Calculated properties

With r2SCAN ΔSCF on r2SCAN+rVV10 geometries, we obtain for a C atom (in a molecule with no bond to the surface; bonded to 3 H and C; C-C 1.50 Å; one of 2 alike) of intact adsorbed (2,4-dimethylpentadienyl)(ethylcyclopentadienyl)ruthenium on SiO2 (amorphous, 4.1 surface OH per nm²) (θ = 0.69 nm⁻²) (remark: its lab check passed, but had no case like this; one small patch, and a learned potential made the glass; the surface is metastable, as it has a lower form) an E_B(C 1s) (adsorbate-free surface E_vac = 0, calibrated to one experimental line) of 290.35 eV.